First-principles data

When Fr₂K₂OCl₂ (No. 139) is calculated with LDA, the hole effective mass mh* harmonically averaged over directions is 1.614 m0.